First-principles data

At the DFT (r2SCAN) level, ordered Ga₁.₅Al₀.₅NSb (space group Cm, monoclinic) (remark: doubtful) shows a DOS within ~0.2 eV of E_F of 0.145 states/eV per atom. According to LDA (VWN), LaCaSi₂ (space group Pmc2₁, orthorhombic) has a DOS within ~0.2 eV of E_F of 0.736 states/eV per atom. At the optB88-vdW level, Pd₅Ti₃ (space group P4/mmm, tetragonal) shows a DOS within ~0.2 eV of E_F of 0.723 states/eV per atom. According to DFT (PBEsol), Al₂CuMo₃ (space group P2/m, monoclinic) has a DOS within ~0.2 eV of E_F of 0.526 states/eV per atom, an orientationally averaged unscreened plasma frequency of 5.610 eV and a ⟨ρλ⟩ (orientational average) of 9.824 10⁻¹⁶ Ω m².